Calculated properties

According to LDA, Pt3Ge3BC (Amm2) (remark: doubtful) has a density of electronic states g(E) within roughly 0.2 eV on either side of the Fermi level of 0.363 states/eV per atom.
According to LDA, Al<sub>4</sub>C<sub>2</sub>Ge (R3m) has a mean atomic volume of 14.1 Å^3/atom.